{"formula": "SnGeSeTe", "sg": "R3m", "xc": "r2SCAN", "remark": "without LO-TO splitting", "highest phonon wavenumber at q = 0 (without LO–TO splitting) [cm^-1]": 178}
{"formula": "CuAu-I AlGaAs2", "case": "(110)-plane biaxial strain: +1.5%", "xc": "PBE", "remark": "without LO-TO splitting", "highest phonon wavenumber at q = 0 (without LO–TO splitting) [cm^-1]": 353}